Simulation summary

Task: estimate the LDA result for Y3Cu2 (Cmmm).
Answer: density of states within about 0.2 eV of the Fermi level 1.063 states/eV per atom

Q: What does r²SCAN give for a (010)-oriented TaTiO4 surface (P2/c) (16.9 Å slab)?
A: The calculated band gap is 0.00 eV.

Q: What does optB86b-vdW give for neutral antisite bismuth on the antimony sublattice in BiSbAs2 (Pm) (32-atom simulation cell)?
A: The density of states within about 0.4 eV of the Fermi level is 0.163 states/eV per atom.

Task: estimate the GGA-PBEsol result for indium substituting for aluminum in Al2Pd5Np (I4/mmm) (In doping level: 25%) (remark: not the ground state).
Answer: lattice constant a 4.155 Å, lattice constant c 14.87 Å, mean distance from the doped site to its 12 nearest neighbours 2.773 Å and change in volume per atom 2.574 %

Q: What does r²SCAN+SOC give for a neutral vacant antimony site (site 1 of 3) in Cu3AgSr2Sb4 (P-4m2) (30-atom simulation cell)?
A: The density of states within about 0.4 eV of the Fermi level is 0.292 states/eV per atom.

Q: What does DD-PBE0 give for zinc substituting for boron in Mg3BN3 (P4/mmm) (substitution level 1/8)?
A: The calculated widest gap near the Fermi level is 1.442 eV, the calculated gap between filled and empty levels is 0.000 eV, the net spin moment of the cell is 1 μB and the largest spin moment on one atom is 0.129 μB.

Task: estimate the SevenNet-l3i5 (machine-learned potential) result for a (010)-oriented OsLi3O4 surface (C2/m) (4.3 Å slab) (remark: not the ground state).
Answer: surface energy 1.26 J/m²

Q: What does HSE06 give for chlorine substituting for bromine (site 1 of 3) in CuRb2Br3 (Pnma) (substitution level 1/24)?
A: The calculated widest gap near the Fermi level is 3.565 eV and the calculated gap between filled and empty levels is 3.565 eV.

Q: What does SCAN+rVV10 give for neutral lithium in an interstitial position in ordered Sc0.125In0.875N (C2/m) (32-atom host supercell, chemical potentials taken from the elemental phases) (remark: doubtful: it includes the strain energy of another functional's geometry)?
A: The formation energy is 2.51 eV.

Task: estimate the r²SCAN result for a (11-20)-oriented TlAsTe2 surface (R3m) (10.4 Å slab).
Answer: calculated smallest direct gap 1.098 eV

Q: What does HSE06 give for zinc substituting for tin (next to 2 Bi, 6 Sc and 4 Sn) in BiSn3Sc2 (I41/amd) (substitution level 1/12)?
A: The substitution energy is 0.33 eV.

Task: estimate the r²SCAN result for AlCuRh2 (Fm-3m).
Answer: lattice constant a 5.919 Å, density 9.493 g/cm³, mean distance to the nearest neighbour 2.563 Å and shortest distance between two atoms 2.563 Å

Task: estimate the GGA-PBEsol result for a (11-20)-oriented Pt2LaSrP2 surface (P-3m1) (4.1 Å slab).
Answer: calculated band gap 0.00 eV

Q: What does mBEEF give for the (10-10) surface of MgSc2B6 (P6/mmm) (14.0 Å film)?
A: The density of states within about 0.2 eV of the Fermi level is 0.211 states/eV per atom.

Task: estimate the LDA result for L12 Ni3Ge (Pm-3m).
Answer: density of states within about 0.4 eV of the Fermi level 0.692 states/eV per atom

Q: What does MACE-MPA-0 (machine-learned potential) give for the (100) surface of Mn5Co2 (C2/c) (10.7 Å film)?
A: The surface energy is 2.63 J/m².

Q: What does HSE06 give for Na substituting for Mg in chalcopyrite MgSiP2 (I-42d) (1 in 16)?
A: The largest spin moment on one atom is 0.077 μB.

Q: What does GGA-PBEsol give for the (110) surface of HfTiSi4 (F222) (8.4 Å film)?
A: The calculated band gap is 0.00 eV.

Q: What does PET-OMat-S (machine-learned potential) give for Ba3Au8Sn3 (C2/m)?
A: The shear modulus (Hill average) is 16.10 GPa, the Young's modulus (Hill average) is 43.81 GPa and the Poisson's ratio (Hill average) is 0.360.

Task: estimate the GGA-PBEsol result for Zr3Ni4Sb2As2 (Fmm2).
Answer: calculated widest gap near the Fermi level 0.496 eV and calculated gap between filled and empty levels 0.496 eV

Task: estimate the v2-sregTM result for oP10-FeB4.
Answer: density of states within about 0.4 eV of the Fermi level 0.347 states/eV per atom

Task: estimate the GGA-PBEsol result for copper substituting for cobalt in Ni4PtCo2Fe7 (P2/m) (substitution level 1/4).
Answer: density of states within about 0.4 eV of the Fermi level 0.954 states/eV per atom, spin polarisation near the Fermi level -23.68 %, net spin moment of the cell 46.22 μB and largest spin moment on one atom 2.659 μB

Q: What does rVV10 give for Cl substituting for Se (next to 3 Ti) in TiSn2S2Se4 (P-3m1) (1 in 16) (remark: doubtful)?
A: The substitution energy is -1.15 eV.

Task: estimate the r²SCAN+SOC result for lead substituting for gallium in Ga4Zn3Ba (P4/mmm) (substitution level 1/16).
Answer: density of states within about 0.4 eV of the Fermi level 0.336 states/eV per atom